Simulation summary

r2SCAN meta-GGA gives cubic magnesium aluminate (space group Fd$\bar{3}$m) (spinel structure, shear on (111) along [1$\bar{1}$0], other stresses relaxed) (remark: past the first instability in r2SCAN) a length of the most stretched Al–O bond at 45.5% shear strain of 2.534 angstrom.